Within MACE-MPA-0 (machine-learned potential), Sn2GeSi (space group C2/m) is found to have a volume per atom of 27.7 Å3/atom.

The (110) surface of PdIn (space group Pm-3m) (13.8 Å film) was studied in BLYP, where its electronic DOS in a window of about ±0.2 eV centered on the Fermi energy equals 0.420 states/eV per atom.

Within r2SCAN+rVV10, the (001) surface plane of hafnium tantalum carbide HfTa2C3 (space group Immm) (9.6 Å film) is found to have an electronic DOS in a window of about ±0.2 eV centered on the Fermi energy of 0.342 states/eV per atom.

Within PBE, AuPTeI (space group Pmc2_1) (remark: doubtful: the cell and its end members may not have kept one structure) is found to have a mixing enthalpy with respect to Pmma AuTe2I and Pmma AuP2I of 23.41 meV per atom.